At the r2SCAN ΔSCF on r2SCAN+rVV10 geometries level, a surface O atom (bonded to Hf, and to Hf of the adsorbate; 0.3 Å below the adsorbate-free surface's top heavy atom) beside the adsorbed product of the step O-H* + O-Hf(NMe2)3* → (O)2Hf(NMe2)2* + HNMe2 (earlier: Hf(NMe2)4 binds at O-H and loses NMe2 as HNMe2) on amorphous HfO2 with 6.7 OH per nm² (coverage 0.84 per nm²) (remark: its lab check passed, but had no case like this; one small patch, and a learned potential made the glass; the product may have lower forms) shows a binding energy E_b of the oxygen 1s level with respect to the vacuum level of the surface without adsorbates (calibrated to one measured line) of 534.09 eV, an O 1s CLS relative to the substrate component of -0.26 eV, an initial-state contribution to the O 1s core-level shift relative to the substrate peak of -0.40 eV and a final-state relaxation term in BE(O 1s) − BE(substrate O 1s) of 0.14 eV.
According to r2SCAN+rVV10, the reaction La-O-H* + AlMe3 → La-O-AlMe2* + CH4 (next cycle's ligand exchange; following O-H* + LaCp3 → O-La(C5H5)2* + CpH and then O-La(C5H5)2* + H2O → O-La(C5H5)(OH)* + CpH and then O-La(C5H5)(OH)* + H2O → O-La(OH)2* + CpH; the grafted La is bonded to two O and two OH of the surface) on low-cristobalite SiO2(101) carrying 4.9 single (Q³) SiOH groups per 100 Å² (lateral cell size 1.63 nm²) (remark: this method missed its lab check on barriers; the starting surface has a lower form) has an E(TS) − E(adsorbed reactants) of 1.19 eV, a ΔE_TS (vs. separated reactants) of -0.91 eV and a reverse barrier height measured from the adsorbed product state of 1.15 eV.